Relaxed structures from a DFT study of an O vacancy near the interface of amorphous Al2O3 on monolayer MoS2

They can include metastable forms and reference structures, such as a clean host or a free molecule. Learned potentials proposed many of the starting structures, and made any amorphous part.

A periodic cell (Al60H8Mo16O93S32), relaxed in HSE06+D3(BJ):
209
Lattice="12.6898 0 0 0 10.9897 0 0 0 19.6064" pbc="T T T"
S 3.708 1.632 1.607
S 6.875 1.633 1.591
S 10.056 1.632 1.593
S 2.121 4.373 1.626
S 5.287 4.37 1.598
S 8.463 4.375 1.585
S 11.652 4.38 1.588
S 0.548 7.129 1.587
S 3.712 7.113 1.592
S 6.876 7.118 1.588
S 10.047 7.132 1.581
S 2.129 9.869 1.612
S 5.294 9.871 1.586
S 8.466 9.873 1.581
S 11.626 9.872 1.607
S 0.525 1.643 1.653
Mo 2.128 0.713 3.149
Mo 5.295 0.71 3.133
Mo 8.462 0.713 3.121
Mo 11.631 0.71 3.145
Mo 6.881 3.462 3.135
Mo 10.056 3.474 3.125
Mo 2.127 6.211 3.138
Mo 5.294 6.201 3.134
Mo 8.468 6.206 3.12
Mo 11.641 6.219 3.112
Mo 3.717 8.944 3.128
Mo 0.53 8.954 3.136
Mo 6.884 8.957 3.119
Mo 10.045 8.959 3.131
Mo 0.533 3.479 3.165
Mo 3.71 3.458 3.152
S 0.531 1.63 4.688
S 3.714 1.616 4.676
S 6.882 1.627 4.67
S 10.045 1.641 4.651
S 2.127 4.391 4.691
S 5.3 4.375 4.679
S 8.471 4.381 4.669
S 11.628 4.416 4.653
S 0.531 7.123 4.668
S 3.715 7.121 4.674
S 6.887 7.127 4.658
S 10.052 7.126 4.655
S 2.125 9.853 4.662
S 5.3 9.862 4.659
S 8.461 9.874 4.667
S 11.631 9.866 4.675
H 8.091 7.151 6.816
H 9.048 1.293 6.958
O 11.385 3.387 7.271
H 3.288 2.409 7.408
O 2.286 2.606 7.513
O 2.339 10.79 7.64
H 3.311 10.884 7.556
O 4.784 2.366 7.669
O 11.429 6.421 7.699
O 8.337 7.061 7.745
O 0.365 8.778 7.747
O 9.53 1.332 7.781
O 10.327 9.094 7.791
O 12.387 0.559 7.9
O 5.141 10.409 7.866
O 6.593 4.88 8.028
O 3.788 4.996 7.975
O 0.914 5.29 8.008
O 2.528 7.57 8.049
Al 11.216 1.912 8.073
Al 11.882 4.733 8.168
Al 0.435 7.023 8.215
Al 10.058 7.463 8.219
Al 5.226 3.916 8.349
Al 1.969 9.201 8.315
Al 11.757 9.868 8.268
Al 1.347 1.288 8.372
Al 2.219 4.191 8.38
O 5.496 7.426 8.374
Al 5.522 0.999 8.456
Al 3.897 6.636 8.59
Al 6.964 6.373 8.718
O 7.07 1.565 8.949
Al 5.514 9.118 8.941
O 0.488 2.698 9.299
Al 8.764 1.598 9.44
O 10.658 1.936 9.786
O 2.264 1.089 9.899
O 11.51 4.616 9.902
O 9.926 6.961 9.88
O 12.675 7.192 9.961
O 5.225 3.748 10.149
O 2.642 4.044 10.096
O 1.788 9.198 10.057
O 6.77 9.423 10.122
O 11.852 9.926 10.065
O 5.093 0.995 10.239
O 4.299 9.12 10.233
O 9.213 0.107 10.319
O 3.659 6.514 10.388
O 7.241 6.624 10.457
Al 1.743 2.668 10.647
Al 6.327 2.394 10.677
O 8.147 2.781 10.651
Al 11.373 6.181 10.743
Al 11.781 3.007 10.76
Al 10.968 0.259 10.881
Al 2.97 8.122 10.93
Al 0.269 8.708 10.889
Al 3.569 0.788 10.997
Al 3.981 4.804 11.138
Al 8.102 10.041 11.098
Al 8.822 7.031 11.338
O 12.333 1.253 11.465
Al 5.509 9.8 11.521
O 9.117 8.756 11.717
O 0.593 3.318 11.86
Al 6.258 6.678 11.982
O 2.865 2.03 12.068
O 10.136 6.119 12.111
Al 8.842 3.142 12.191
O 10.597 3.448 12.159
O 1.686 7.955 12.155
O 3.969 10.576 12.221
O 6.907 10.756 12.198
O 5.313 5.264 12.29
O 12.499 5.7 12.287
O 11.935 8.358 12.344
O 5.404 8.232 12.439
O 6.121 2.312 12.465
O 10.594 10.718 12.581
O 2.867 4.639 12.7
Al 0.597 1.692 12.901
O 7.831 4.356 12.871
O 7.73 6.969 12.905
Al 10.403 9.019 12.943
O 8.835 1.653 13.128
Al 1.024 4.519 13.148
Al 10.956 4.912 13.146
Al 0.388 7.178 13.166
O 1.407 0.158 13.582
Al 7.118 1.067 13.579
Al 6.245 3.801 13.62
Al 3.233 2.812 13.658
Al 3.154 10.857 13.727
Al 10.321 0.976 13.762
Al 3.303 5.935 14.031
O 1.494 2.907 14.117
Al 8.117 5.702 14.068
Al 4.704 8.078 14.094
O 11.986 1.566 14.153
O 1.456 6.005 14.193
O 4.538 3.74 14.384
O 12.204 4.353 14.365
O 9.741 5.004 14.451
O 9.584 8.641 14.481
O 3.721 1.28 14.585
O 12.02 7.171 14.718
O 3.706 9.512 14.72
O 6.945 2.492 14.766
O 7.103 10.657 14.771
O 6.59 5.235 14.852
Al 0.368 10.978 15.036
Al 7.824 8.719 15.127
O 11.777 9.837 15.072
O 9.81 0.443 15.303
O 6.055 8.215 15.275
Al 12.634 2.846 15.441
Al 0.076 5.665 15.728
O 8.435 6.822 15.653
Al 10.251 7.112 15.703
O 3.501 5.636 15.842
Al 12.59 8.421 16.025
O 1.287 9.605 15.989
Al 4.536 4.243 16.081
Al 10.002 4.362 16.114
Al 10.188 9.838 16.13
O 0.641 1.297 16.222
Al 4.155 1.402 16.315
O 10.863 2.828 16.307
Al 2.982 9.512 16.338
Al 7.066 2.698 16.523
O 0.741 4.122 16.501
O 11.062 5.686 16.52
Al 7.101 5.471 16.584
O 0.981 7.028 16.648
O 8.408 9.577 16.597
Al 7.157 10.953 16.552
O 3.436 2.978 16.747
O 8.39 4.176 16.75
O 5.804 1.251 16.781
Al 9.903 1.409 16.752
O 10.956 8.331 16.805
O 5.96 4.024 17.02
Al 5.56 8.041 16.998
O 3.118 0.149 17.116
O 8.2 1.431 17.15
Al 2.637 6.562 17.124
O 3.684 8.086 17.128
O 5.955 9.723 17.518
O 10.655 0.045 17.58
Al 1.506 0.785 17.639
Al 2.091 3.829 17.588
O 6.309 6.655 17.572
H 11.467 10.905 18.099
H 5.479 10.151 18.231
O 2.583 5.307 18.296
O 1.682 2.342 18.539
O 0.498 10.738 18.561
H 0.789 10.178 19.278
H 1.177 2.352 19.366

A periodic cell (Al60H8Mo16O94S32), relaxed in r2SCAN+rVV10:
210
Lattice="12.6898 0 0 0 10.9897 0 0 0 19.6064" pbc="T T T"
S 3.647 1.653 1.529
S 6.814 1.652 1.53
S 9.984 1.651 1.536
S 5.226 4.394 1.53
S 8.398 4.398 1.527
S 11.58 4.397 1.525
S 0.474 7.144 1.506
S 3.653 7.136 1.52
S 6.813 7.144 1.534
S 9.976 7.154 1.524
S 2.075 9.886 1.535
S 5.235 9.89 1.53
S 8.397 9.893 1.532
S 11.541 9.893 1.542
S 0.444 1.665 1.604
S 2.048 4.392 1.554
Mo 2.063 0.738 3.088
Mo 5.229 0.735 3.088
Mo 8.395 0.734 3.09
Mo 11.559 0.727 3.107
Mo 0.464 3.502 3.125
Mo 3.643 3.481 3.097
Mo 6.814 3.482 3.091
Mo 9.989 3.492 3.087
Mo 2.06 6.234 3.079
Mo 5.229 6.221 3.091
Mo 8.401 6.227 3.085
Mo 11.574 6.237 3.067
Mo 0.456 8.972 3.068
Mo 3.658 8.962 3.083
Mo 6.819 8.977 3.092
Mo 9.978 8.979 3.099
S 3.647 1.643 4.642
S 9.978 1.661 4.644
S 8.402 4.398 4.65
S 11.562 4.436 4.636
S 0.469 7.148 4.631
S 3.644 7.137 4.647
S 6.816 7.142 4.648
S 9.992 7.144 4.639
S 2.048 9.868 4.598
S 5.23 9.892 4.648
S 0.468 1.649 4.663
S 6.811 1.651 4.651
S 2.064 4.419 4.66
S 5.229 4.392 4.654
S 8.397 9.896 4.659
S 11.575 9.882 4.653
H 1.989 10.628 6.584
H 8.352 6.98 6.773
H 9.078 2.027 7.087
H 3.24 2.323 7.312
O 11.399 3.515 7.332
O 2.268 2.63 7.355
O 2.31 10.901 7.457
O 11.674 6.585 7.69
O 8.541 6.891 7.719
O 10.572 9.149 7.652
O 12.373 0.641 7.83
O 4.74 2.034 7.778
O 9.48 1.651 7.876
O 0.78 8.897 7.855
O 6.668 4.553 8.012
O 3.878 4.784 8.108
Al 12.026 4.897 8.116
O 1.096 5.341 8.055
Al 1.367 1.307 8.226
Al 11.281 2.033 8.182
Al 10.253 7.555 8.188
Al 12.022 9.872 8.216
Al 0.8 7.145 8.295
O 2.756 7.57 8.313
Al 5.273 3.601 8.405
O 4.574 9.886 8.439
Al 2.22 4.053 8.472
Al 2.551 9.373 8.469
Al 7.149 6.07 8.613
O 5.643 7.131 8.589
Al 5.181 0.607 8.696
Al 3.984 6.411 8.768
O 6.851 1.072 9.127
O 0.52 2.76 9.205
Al 8.567 1.402 9.402
Al 5.558 8.724 9.379
O 2.388 1.103 9.666
O 10.906 1.932 9.946
O 11.598 4.842 9.853
O 10.132 7.232 9.898
O 0.272 7.315 10.003
O 12.045 9.901 10.003
O 9.392 0.042 10.168
O 5.279 3.387 10.201
O 2.647 3.76 10.162
O 6.924 9.344 10.249
O 2.194 9.649 10.238
O 7.629 6.19 10.317
O 4.886 0.542 10.51
O 3.729 6.16 10.528
O 8.045 2.573 10.643
Al 1.637 2.38 10.653
Al 11.803 3.291 10.681
Al 11.25 0.287 10.816
Al 11.56 6.416 10.753
Al 6.227 1.922 10.868
O 4.686 8.563 10.903
Al 0.61 8.855 10.906
Al 3.154 0.143 10.958
Al 4.018 4.449 11.115
Al 8.264 10.104 11.094
Al 8.962 7.152 11.318
O 0.194 0.907 11.396
Al 3.454 7.554 11.645
O 0.516 3.243 11.841
Al 6.865 5.613 11.79
Al 5.661 9.948 11.76
O 9.198 8.839 11.854
O 7.087 0.179 12.004
O 10.584 3.545 12.033
O 2.641 1.67 12.148
Al 8.868 3.128 12.068
O 10.269 6.239 12.104
O 1.795 7.937 12.144
O 5.345 4.967 12.295
O 12.601 5.709 12.253
O 12.084 8.427 12.318
O 3.939 10.347 12.433
O 10.67 10.84 12.506
O 5.898 2.283 12.635
O 2.901 4.387 12.646
O 7.737 4.321 12.69
O 7.768 6.803 12.744
Al 0.785 1.54 12.92
Al 10.584 9.121 13.031
Al 1.032 4.436 13.097
Al 10.976 4.951 13.098
Al 0.494 7.177 13.138
O 8.853 1.811 13.211
O 6.241 9.026 13.201
O 4.043 7.132 13.329
Al 7.115 1.252 13.63
Al 3.24 2.709 13.624
Al 10.352 1.06 13.718
Al 6.117 3.823 13.698
O 1.448 0.036 13.808
Al 3.185 10.825 13.889
Al 3.416 5.598 14.027
O 12.035 1.556 14.094
O 1.509 2.861 14.143
Al 8.141 5.74 14.112
O 1.587 5.884 14.153
Al 4.948 8.394 14.182
O 12.213 4.355 14.312
O 9.672 4.816 14.319
O 4.368 3.891 14.494
O 9.503 8.658 14.477
O 3.778 1.298 14.671
O 12.129 7.162 14.672
O 6.91 2.624 14.833
O 6.589 5.261 14.816
Al 7.528 9.146 14.77
O 6.987 10.91 14.815
O 3.693 9.494 14.949
O 11.75 9.761 14.925
Al 0.293 10.963 15.117
O 9.813 0.442 15.228
Al 12.63 2.842 15.393
O 6.066 8.246 15.516
Al 0.097 5.654 15.669
O 8.499 6.585 15.726
O 3.679 5.878 15.826
Al 10.166 7.14 15.769
Al 9.951 4.358 16.043
Al 12.577 8.387 16
Al 10.074 9.809 16.036
O 10.844 2.83 16.236
O 1.181 9.645 16.237
O 0.544 1.307 16.272
Al 4.463 4.342 16.261
Al 4.125 1.445 16.423
O 11.049 5.684 16.407
O 8.289 9.63 16.443
O 0.718 4.128 16.485
Al 2.921 9.534 16.53
Al 7.066 2.763 16.599
Al 7.136 5.521 16.604
O 1.008 7.016 16.627
Al 7.111 0.028 16.659
Al 9.893 1.408 16.694
O 3.396 3.021 16.829
O 8.38 4.143 16.79
O 10.936 8.358 16.783
O 5.78 1.325 16.897
O 5.95 4.098 17.063
Al 2.679 6.626 17.127
O 3.056 0.208 17.22
O 8.204 1.45 17.157
Al 5.615 8.086 17.209
O 3.681 8.149 17.344
O 10.621 0.011 17.491
Al 2.009 3.829 17.628
Al 1.402 0.788 17.694
O 6.368 6.657 17.695
O 5.992 9.797 17.706
H 11.386 10.877 18.082
O 2.661 5.297 18.22
H 5.478 10.238 18.392
O 1.563 2.367 18.567
O 0.397 10.841 18.735
H 0.568 9.929 18.974
H 1.058 2.37 19.402

A periodic cell (Al120H16Mo32O187S64, charge +2), relaxed in HSE06+D3(BJ):
419
Lattice="12.6898 10.9897 0 -12.6898 10.9897 0 0 0 19.6064" pbc="T T T"
S 0.55 1.746 1.623
S -4.195 4.478 1.567
S -1.012 4.487 1.566
S 2.157 4.486 1.589
S -5.782 7.223 1.579
S -2.613 7.236 1.574
S 0.575 7.238 1.578
S 3.752 7.217 1.579
S 6.915 7.217 1.585
S -10.529 9.968 1.587
S -7.358 9.972 1.575
S -4.191 9.974 1.583
S -1.039 9.971 1.61
S 2.158 9.971 1.601
S 5.332 9.968 1.568
S 8.498 9.967 1.574
S -8.942 12.726 1.576
S -5.774 12.722 1.584
S -2.605 12.721 1.596
S 0.544 12.732 1.648
S 3.739 12.724 1.578
S 6.911 12.723 1.57
S 10.085 12.72 1.571
S -7.357 15.466 1.583
S -4.188 15.465 1.586
S -1.014 15.469 1.586
S 2.144 15.465 1.603
S 5.321 15.465 1.575
S -2.613 18.218 1.581
S 0.57 18.215 1.573
S 3.745 18.204 1.575
S -1.047 20.953 1.596
Mo -2.602 3.573 3.104
Mo 0.564 3.583 3.132
Mo 3.746 3.562 3.122
Mo -4.192 6.304 3.108
Mo -1.018 6.319 3.101
Mo 2.16 6.317 3.12
Mo 5.33 6.302 3.125
Mo -8.936 9.044 3.111
Mo 3.757 9.047 3.114
Mo -5.776 9.059 3.117
Mo -2.616 9.056 3.133
Mo 0.558 9.055 3.132
Mo 6.916 9.057 3.114
Mo 10.074 9.055 3.129
Mo -10.53 11.815 3.111
Mo -7.364 11.803 3.116
Mo -4.195 11.801 3.124
Mo -1.032 11.797 3.146
Mo 2.161 11.812 3.126
Mo 5.327 11.801 3.108
Mo 8.495 11.801 3.105
Mo 11.661 11.798 3.121
Mo -5.775 14.552 3.127
Mo -2.601 14.561 3.13
Mo 3.741 14.551 3.124
Mo 6.912 14.552 3.114
Mo -4.188 17.295 3.122
Mo -1.019 17.307 3.111
Mo 2.156 17.304 3.119
Mo 5.324 17.29 3.118
Mo 0.553 20.042 3.114
Mo 0.562 14.571 3.153
S -1.026 4.509 4.633
S -5.775 7.222 4.648
S -2.607 7.216 4.647
S -10.535 9.964 4.613
S 2.167 9.966 4.639
S 5.334 9.972 4.644
S -8.946 12.716 4.649
S 3.75 12.714 4.647
S 6.913 12.718 4.649
S 10.081 12.731 4.631
S 0.563 1.735 4.654
S -4.187 4.474 4.651
S 2.16 4.489 4.659
S 0.564 7.218 4.658
S 3.749 7.223 4.66
S 6.918 7.227 4.66
S -7.363 9.97 4.653
S -4.201 9.971 4.668
S -1.027 9.962 4.675
S 8.491 9.979 4.66
S -5.782 12.717 4.663
S -2.612 12.727 4.66
S 0.566 12.722 4.673
S -7.361 15.462 4.665
S -4.189 15.468 4.669
S -1.023 15.504 4.655
S 2.164 15.482 4.671
S 5.329 15.461 4.656
S -2.605 18.214 4.659
S 0.566 18.217 4.655
S 3.745 18.212 4.658
S -1.025 20.959 4.662
H -10.558 10.655 6.616
H 2.249 10.64 6.73
H -4.533 7.087 6.758
H 8.869 12.4 6.908
H 8.05 7.028 7.011
H -3.966 12.505 6.995
O -1.336 3.357 7.196
O -1.428 14.472 7.286
O 2.226 2.584 7.385
H -9.477 13.298 7.419
H 3.184 13.27 7.365
O 2.2 13.53 7.447
O -2.375 9.047 7.621
O -10.477 10.824 7.565
O 4.717 13.205 7.646
O -1.22 6.396 7.656
O -4.294 6.917 7.677
O 2.16 10.762 7.689
O 9.384 12.382 7.712
O -0.403 0.551 7.818
O 10.386 9.075 7.782
O 5.256 10.209 7.795
O -0.513 11.619 7.784
O -3.441 12.497 7.793
O -1.188 17.47 7.771
O 0.939 5.254 7.944
O 0.371 8.785 7.877
O -8.009 13.172 7.922
O 6.607 15.663 7.869
O -4.344 17.94 7.927
O 0.527 19.793 7.871
Al -1.585 1.878 7.978
O 3.832 4.882 7.953
O 2.53 7.573 8.037
Al -1.702 12.976 8.018
O 3.787 15.911 7.989
O 0.953 16.275 8.035
Al -0.786 4.682 8.098
Al -1.001 9.899 8.114
Al 0.473 6.985 8.167
Al -2.6 7.434 8.151
Al -0.792 15.767 8.184
Al 1.257 1.297 8.273
Al 2.222 4.122 8.309
O -7.771 10.048 8.291
Al 1.164 12.282 8.297
Al 5.207 14.769 8.254
Al 2.21 15.105 8.34
O -6.083 15.693 8.338
Al 0.568 18.042 8.302
Al -2.593 18.458 8.271
O 2.582 18.574 8.286
Al -0.855 20.82 8.26
O 5.534 7.264 8.416
Al 5.441 11.805 8.38
Al 3.886 6.547 8.502
Al 1.991 9.177 8.492
Al -10.535 9.29 8.495
Al -7.493 14.733 8.54
Al -5.651 6.134 8.595
O -7.134 7.199 8.568
Al -7.455 11.706 8.724
Al 3.894 17.518 8.732
Al 6.965 6.242 8.931
Al 5.556 8.963 8.906
O 6.962 12.385 9.011
O 0.434 2.67 9.239
O -5.878 12.306 9.219
O 0.373 13.708 9.222
Al -7.118 8.824 9.315
Al 8.707 12.49 9.401
Al -4.137 12.53 9.495
O -2.071 1.866 9.716
O -10.401 12.113 9.707
O -1.212 4.568 9.819
O 2.061 11.968 9.839
O -2.142 12.963 9.766
O -2.638 7.089 9.86
O 0.037 7.125 9.936
O -0.929 9.987 9.923
O -1.197 15.693 9.919
O 2.6 3.957 10.021
O 2.64 14.787 10.027
O -2.721 18.034 9.969
O 0.102 18.227 10.026
O 6.768 9.385 10.101
O 5.247 14.596 10.061
O -0.763 20.865 10.055
O 3.56 6.4 10.248
O 4.297 8.988 10.203
O -10.674 9.64 10.239
O -3.483 11.046 10.234
O 9.231 10.991 10.223
O 4.955 11.738 10.21
O -5.153 6.202 10.292
O 1.768 9.048 10.286
O -5.795 9.293 10.342
O -7.548 14.633 10.38
O -7.842 11.633 10.526
O 3.626 17.227 10.48
Al 1.737 2.561 10.59
Al 6.273 13.201 10.619
Al 1.552 13.559 10.588
O 8.083 13.65 10.63
Al -0.899 2.928 10.653
Al -1.277 6.107 10.677
O 7.196 6.646 10.71
Al 0.047 8.739 10.658
O -4.709 13.706 10.708
Al -1.027 14.058 10.705
O -8.121 8.649 10.774
Al 10.988 11.185 10.805
Al -1.777 11.309 10.8
Al -1.261 17.259 10.796
Al -9.555 11.171 10.933
Al 3.374 11.706 10.924
Al -6.523 13.129 10.867
Al 0.47 19.76 10.928
Al 3.046 7.952 10.993
Al 3.866 4.772 11.066
Al 8.094 10.028 11.068
Al 3.948 15.548 11.056
Al -4.473 10.029 11.21
Al -3.763 7.092 11.309
Al 5.448 10.005 11.308
O -0.334 1.162 11.397
O -0.365 12.25 11.37
Al -3.851 18.059 11.374
Al 3.36 18.64 11.586
Al -7.068 9.934 11.741
O 0.551 3.248 11.779
Al -5.886 5.623 11.763
O -3.411 8.758 11.841
O 9.032 8.759 11.834
O 0.48 14.327 11.809
O -2.118 3.352 12.042
O -2.503 6.057 12.035
O 6.895 10.931 12.028
O 2.66 12.904 12.041
O -5.625 11.068 12.113
O -10.127 12.674 12.081
Al 8.83 14.09 12.123
O -2.202 14.475 12.086
O 1.677 18.901 12.128
O -0.142 5.646 12.197
Al 6.191 6.956 12.249
O 3.87 10.572 12.18
Al -3.972 14.222 12.172
O 5.273 15.977 12.247
O -2.627 17.131 12.212
O -0.467 8.426 12.315
O -0.25 16.695 12.307
O -0.718 19.344 12.332
O -8.833 10.31 12.37
O 5.888 13.284 12.404
O 4.8 5.898 12.453
O 10.535 10.705 12.513
O -2.146 10.786 12.52
O 2.828 4.419 12.564
O 2.344 7.408 12.558
O 5.552 8.625 12.561
O -6.731 13.299 12.645
O 7.656 15.29 12.644
O 2.798 15.474 12.582
O -4.944 6.766 12.727
Al 0.675 1.569 12.825
Al 0.532 12.682 12.844
O -5.106 15.412 12.8
Al -1.761 4.807 13.045
Al -2.234 19.998 12.953
Al 0.979 4.366 13.091
Al 0.516 7.055 13.101
Al -2.062 9.098 13.124
O 8.731 12.671 13.14
Al 0.939 15.474 13.105
O -6.519 8.958 13.165
O -3.908 12.801 13.198
Al -1.805 15.858 13.155
Al 0.398 18.148 13.168
O 3.958 18.156 13.248
O 7.647 7.104 13.283
Al 6.947 12.165 13.439
Al 3.253 5.962 13.531
O 1.301 11.133 13.529
O -11.351 10.995 13.647
Al 3.037 10.956 13.649
Al -5.598 12.167 13.623
Al -9.479 13.68 13.602
Al 3.109 13.814 13.58
Al 6.041 14.78 13.598
Al -2.451 12.027 13.708
Al 10.285 11.986 13.657
Al -9.614 10.755 13.817
Al -6.509 14.704 13.844
Al 3.348 16.637 13.957
O -0.72 1.496 14.076
O 1.46 2.826 14.089
Al -4.595 5.648 14.057
O -0.784 12.557 14.091
O 1.393 13.873 14.078
Al -4.614 16.558 14.098
O 1.508 16.889 14.147
O -3.098 4.657 14.231
O 1.439 5.783 14.165
Al -7.804 8.364 14.153
Al 5.438 9.387 14.158
O -0.553 4.267 14.265
O -0.542 15.324 14.343
O -8.237 14.705 14.394
O 4.29 14.909 14.399
O -3.075 15.714 14.418
O 9.693 8.416 14.466
O -3.256 8.589 14.472
O 3.646 12.355 14.51
O -0.654 7.123 14.558
O 6.456 10.783 14.574
O -8.975 12.189 14.562
Al -5.242 9.097 14.742
O -1.024 9.724 14.739
O 3.751 9.707 14.706
O 6.755 13.499 14.683
O -0.614 18.103 14.742
O -5.77 10.842 14.819
O 6.537 16.174 14.752
O -9.046 9.458 14.89
Al 0.22 10.942 14.927
O -5.721 13.503 14.892
O -6.116 16.18 14.917
Al 7.931 8.16 15.023
O -0.942 20.742 15.022
Al -12.404 10.95 15.056
O 9.746 11.342 15.147
O 6.113 8.217 15.249
O -2.954 11.387 15.222
O 3.742 6.054 15.267
Al -0.147 2.779 15.362
Al -0.161 13.799 15.413
O -6.68 8.186 15.476
Al 0.008 5.595 15.578
O -4.215 6.451 15.672
Al -2.588 7.101 15.706
Al 0.072 16.598 15.712
O 3.637 16.877 15.744
O -4.156 17.612 15.741
Al -2.363 18.039 15.723
Al -0.158 8.344 15.848
O 1.182 9.571 15.83
Al -2.82 4.291 15.97
Al -2.71 9.754 16.011
Al 10.116 9.758 15.993
Al 4.292 4.418 16.09
Al -2.81 15.282 16.149
Al -0.105 19.38 16.058
O 1.22 20.593 16.132
O 0.544 1.282 16.221
O -1.932 2.759 16.186
O 8.256 9.521 16.188
Al 2.883 9.575 16.25
O 0.485 12.214 16.166
Al 4.39 15.328 16.183
O -1.717 5.63 16.307
Al -8.589 12.378 16.29
Al 4.043 12.42 16.258
O -1.92 13.754 16.3
O 0.604 4.089 16.45
O -4.466 9.554 16.423
Al 6.995 10.874 16.382
Al -5.614 5.407 16.535
O 0.952 6.978 16.487
Al -9.762 9.508 16.495
Al 6.948 13.636 16.456
O 0.671 15.053 16.486
O -1.658 16.574 16.466
O 3.303 2.916 16.562
Al 2.686 6.639 16.6
Al 9.789 12.327 16.597
Al -5.741 13.662 16.648
O -4.397 4.003 16.687
O -1.766 8.328 16.677
Al -5.637 10.948 16.652
O 5.678 12.22 16.738
Al -2.875 12.321 16.71
O 3.329 13.98 16.702
Al -5.711 16.356 16.668
O 0.981 17.961 16.651
O -1.759 19.292 16.813
Al 5.483 8.023 16.911
O -6.971 12.235 16.875
O 8.071 12.284 16.927
O -4.403 15.105 16.885
O 3.621 8.15 16.98
O 2.978 11.173 17.037
O -6.92 15.008 16.997
O 5.871 14.99 16.956
Al 2.667 17.588 17.09
Al -7.098 8.008 17.172
O -9.638 11.167 17.166
O -4.555 12.369 17.198
O -9.023 8.11 17.305
Al 2.021 3.759 17.391
O 5.904 9.706 17.429
O 3.008 5.189 17.502
O 6.243 6.666 17.531
O -2.127 10.907 17.455
O 10.504 10.96 17.456
O -6.369 6.556 17.614
Al 1.36 11.744 17.593
Al -11.264 11.794 17.645
Al 1.995 14.764 17.585
O -6.725 9.71 17.698
H -1.353 10.735 18.015
H 11.298 10.865 18.01
H 5.446 10.162 18.138
O 2.703 16.217 18.125
H -7.236 10.131 18.393
O 1.641 2.403 18.5
O 0.416 10.627 18.479
O 1.554 13.285 18.505
O -12.326 10.851 18.604
H 0.707 10.138 19.246
H 1.121 2.444 19.317
H 0.626 21.219 19.278
H 1.105 13.275 19.369
